First-principles data

When Sc4ZrN2 (R3m) is calculated with r²SCAN, the ρ_calc is 4.22 g/cm^3, the cohesive energy of the solid is 5.72 eV/atom and the total DOS at the Fermi energy is 0.463 per eV per atom. When ZrIrB2 (Pnma) is calculated with r²SCAN, the ρ_calc is 10.85 g/cm^3, the E_hull (compound itself excluded from the hull) is 97 meV atom⁻¹, the cohesive energy of the solid is 7.09 eV/atom and the total DOS at the Fermi energy is 0.38 per eV per atom.